{"compound": "CrFeCu4Ge2", "space_group": "R-3m", "method": "PET-OMat-S (machine-learned potential)", "lowest optical phonon at the zone centre (negative if imaginary) [cm⁻¹]": 37.57}
{"compound": "GeCr2SiS6", "space_group": "R3", "method": "rVV10", "remark": "not the ground state", "elastic constant C33 [GPa]": 41.39, "elastic constant C44 [GPa]": 8.44, "largest spin moment on one atom [μB]": 2.689, "Poisson's ratio (Hill average)": 0.273}
{"compound": "ordered PbSe₀.₅Te₀.₅", "space_group": "#166", "method": "PET-OMAD-S (machine-learned potential)", "volume [Å³ per atom]": 31}
{"compound": "Au₃Cu₃Sn₂", "space_group": "#6", "method": "TPSS", "density of states at the Fermi level [states/eV per atom]": 0.286}
{"compound": "ordered Hf₀.₅Zr₀.₅Se₂", "space_group": "#164", "method": "PET-OMat-S+D3(BJ) (machine-learned potential)", "lowest optical phonon at the zone centre (negative if imaginary) [cm⁻¹]": 29.59}
{"compound": "SrNi₂ZrO₆", "space_group": "#123", "system": "at 12 GPa", "method": "MACE-MPA-0 (machine-learned potential)", "volume [Å³ per atom]": 10}
{"compound": "ordered PbZr₀.₅Ti₀.₅O₃", "space_group": "#25", "method": "HSE06 hybrid DFT", "calculated band gap [eV]": 3.7}
{"compound": "LaYTaNbO₈", "space_group": "#3", "method": "DFT (PBEsol)", "mean electron mass [electron masses]": 2.10}